formula	space group	method	result
Ba$_{3}$Pt$_{8}$In	R3m	r2SCAN	R(450 nm) 50 %; R(550 nm) 55 %; R(633 nm) 56 %; R(650 nm) 55 %
SrTi$_{2}$O$_{5}$	Cmcm	r2SCAN	bulk modulus (K) 127 GPa
La$_{8}$SiP$_{3}$Cl$_{4}$	R-3m	r2SCAN+rVV10	real permittivity ε′ at 633 nm -0.05; ε$_{2}$ at 633 nm 3.4
Zn5Al	Amm2	r2SCAN	C44 25.5 GPa; C55 13.0 GPa; C66 6.7 GPa